rev-vdW-DF2 gives CH$_3$C(CH$_2$)NCCH$_3$(ads) on CoSi$_2$(111) with Si termination a net Bader charge on the adsorbate of -0.61 e, a work function change on adsorption (one adsorbate per 1.12 nm²) of -0.95 eV and a highest harmonic wavenumber of the adsorbate of 3147 cm-1. r²SCAN+rVV10 gives GeCl$_2$(ads) on clean Cu(111) (molecularly adsorbed at 1.14 per nm²) (remark: at best metastable, as a reacted form is lower in r2SCAN+rVV10) a net Bader charge on the adsorbate of -0.38 e and a work function change on adsorption of -0.07 eV. rev-vdW-DF2 gives IrCl(CO) adsorbed on the Ir(111) surface precovered with 3.9 × 10^14 CO/cm² (simulation cell of 1.03 nm² in the surface plane) a net Bader charge on the adsorbate of -0.25 e, a work function change on adsorption of 0.19 eV and a highest harmonic wavenumber of the adsorbate of 1779 cm-1. r²SCAN+rVV10 predicts that CF$_4$ on clean NiAl(110) (molecularly adsorbed at 1.08 per nm²) has a net Bader charge on the adsorbate of -0.04 e and a work function change on adsorption of -0.07 eV. rev-vdW-DF2 predicts that Si-terminated Mo$_5$Si$_3$(110) slab with adsorbed cyclo[CCHCHCHCH] has a net Bader charge on the adsorbate of -1.38 e, a work function change on adsorption (one adsorbate per 1.01 nm²) of -0.54 eV and a highest harmonic wavenumber of the adsorbate of 3132 cm-1. r²SCAN+rVV10 predicts that atomic H adsorbed on InP(100)-(2×2), ending in P dimers with one H each (0.72 adsorbates per nm²) (remark: a self-trapped state could be lower; the gap nearly closes, so it's sensitive to the cell and method) has a net Bader charge on the adsorbate of -0.48 e, a vacuum level shift on adsorption of -0.62 eV and a magnitude of the adsorbate's Hirshfeld spin moment of 0.00 μB. r²SCAN+rVV10 predicts that Si$_2$H$_6$ adsorbate on non-crystalline InGaZnO$_4$ with an areal density of 6.9 OH groups per nm² (molecularly adsorbed at 0.86 per nm²) (remark: one small patch, and a learned potential made the glass; the surface is metastable, as it has a lower form; at best metastable, as a reacted form is lower in r2SCAN+rVV10; some Bader basins are ill defined) has a net Bader charge on the adsorbate of 0.02 e. rev-vdW-DF2 gives CH3C adsorbed on Pt(111) a net Bader charge on the adsorbate of -0.03 e, a work function change on adsorption (one adsorbate per 1.29 nm²) of -0.47 eV and a highest harmonic wavenumber of the adsorbate of 2996 cm-1. rev-vdW-DF2 predicts that c-CCCCHCHCH/Ru(10$\bar{1}$5) has a net Bader charge on the adsorbate of -0.97 e, a work function change on adsorption (one adsorbate per 1.35 nm²) of -0.32 eV and a highest harmonic wavenumber of the adsorbate of 3087 cm-1. rev-vdW-DF2 predicts that SiCl2CH2CHCH2 adsorbed on Co/Si-terminated CoSi(100) has a net Bader charge on the adsorbate of -0.24 e, a work function change on adsorption (one adsorbate per 1.17 nm²) of 0.34 eV and a highest harmonic wavenumber of the adsorbate of 3071 cm-1. r²SCAN+rVV10 gives Hf(NEtMe)4 adsorbed on Mo(110), with half a layer of O in threefold hollows (2×1) (molecularly adsorbed at 0.55 per nm²) (remark: at best metastable, as a reacted form is lower in r2SCAN+rVV10) a net Bader charge on the adsorbate of 0.31 e and a work function change on adsorption of -1.08 eV. r²SCAN+rVV10 predicts that NH$_3$ adsorbed on germanium (100)-(2×1) with one SH and one H on every dimer, the SH groups lined up on the same side of the row (molecularly adsorbed at 0.78 per nm²) has a net Bader charge on the adsorbate of 0.06 e and a vacuum level shift on adsorption of -0.42 eV. r²SCAN+rVV10 gives (CH3)2AlCl adsorbed on Si(100)-(2×1) with each dimer atom bonded to a single Cl (molecularly adsorbed at 0.85 per nm²) (remark: at best metastable, as a reacted form is lower in r2SCAN+rVV10) a net Bader charge on the adsorbate of 0.01 e and a vacuum level shift on adsorption of 0.24 eV. rev-vdW-DF2 gives adsorbed atomic H on Si-terminated, (112)-oriented tetragonal MoSi$_2$ predosed with O to a coverage of 14.5 × 10¹⁴ atoms/cm² (simulation cell of 1.24 nm² in the surface plane) (remark: the surface itself rearranges; the layer has a lower arrangement that the search missed; may include a further rebuilding of the surface) a net Bader charge on the adsorbate of -0.65 e, a work function change on adsorption of -0.12 eV and a highest harmonic wavenumber of the adsorbate of 1835 cm-1. rev-vdW-DF2 gives hydrogen adatom on carbon-precovered rhodium (111) (4.0 × 10¹⁴ C atoms/cm²) (simulation cell of 1.01 nm² in the surface plane) a net Bader charge on the adsorbate of -0.14 e, a work function change on adsorption of -0.01 eV and a highest harmonic wavenumber of the adsorbate of 1174 cm-1. rev-vdW-DF2 gives SiClF on the Si/Ti-terminated C54 TiSi$_2$(131) surface (a < b < c setting) (remark: some starts fell apart, so it may be short-lived) a net Bader charge on the adsorbate of -0.69 e, a work function change on adsorption (one adsorbate per 1.11 nm²) of 0.26 eV and a highest harmonic wavenumber of the adsorbate of 537 cm-1. r²SCAN+rVV10 predicts that the BCl$_3$/wurtzite ZnO(10$\bar{1}$0) adsorption system, fluorinated surface with 11.9 fluorine atoms/nm² (molecularly adsorbed at 0.75 per nm²) (remark: the surface is metastable, as it has a lower form; at best metastable, as a reacted form is lower in r2SCAN+rVV10; a bond of the surface opens) has a net Bader charge on the adsorbate of 0.21 e and a vacuum level shift on adsorption of 0.12 eV. r²SCAN+rVV10 predicts that C2H6 adsorbed on a free monolayer of MoS2 (coverage 0.72 per nm², intact) has a net Bader charge on the adsorbate of -0.01 e and a vacuum level shift on adsorption of -0.04 eV. r²SCAN+rVV10 predicts that the SiH$_2$Cl$_2$/β-Si$_3$N$_4$(0001) adsorption system with site densities of 6.0 per nm² for OH and 6.0 per nm² for NH (molecularly adsorbed at 0.67 per nm²) (remark: the surface is metastable, as it has a lower form) has a net Bader charge on the adsorbate of 0.02 e and a vacuum level shift on adsorption of -0.03 eV. rev-vdW-DF2 gives cyclo[CH2CH2CHCHCH2CHCHCH] adsorbed on Al/Ir-terminated IrAl(110) a net Bader charge on the adsorbate of -0.84 e, a work function change on adsorption (one adsorbate per 1.02 nm²) of -1.18 eV and a highest harmonic wavenumber of the adsorbate of 2990 cm-1. r²SCAN+rVV10 gives SiCl$_4$/α-MoO$_3$(010) (clean surface) (molecularly adsorbed at 0.77 per nm²) a net Bader charge on the adsorbate of 0.03 e and a vacuum level shift on adsorption of -0.07 eV. rev-vdW-DF2 gives CHCHCHCC(ads) on Al$_3$Ta(110) with Al termination a net Bader charge on the adsorbate of -3.01 e, a work function change on adsorption (one adsorbate per 1.4 nm²) of -0.03 eV and a highest harmonic wavenumber of the adsorbate of 3046 cm-1. r²SCAN+rVV10 predicts that HCl adsorbed on amorphous Al2O3 with 7.2 OH per nm² (coverage 0.90 per nm², intact) (remark: one small patch, and a learned potential made the glass; the surface is metastable, as it has a lower form; at best metastable, as a reacted form is lower in r2SCAN+rVV10) has a net Bader charge on the adsorbate of -0.04 e and a vacuum level shift on adsorption of 0.36 eV. r²SCAN+rVV10 gives SiH$_3$ on NH-terminated TiN(111), with 1 ML NH in the next-layer N sites (molecularly adsorbed at 1.08 per nm²) (remark: an idealized termination) a net Bader charge on the adsorbate of 0.77 e, a work function change on adsorption of 0.35 eV and a magnitude of the adsorbate's Hirshfeld spin moment of 0.00 μB.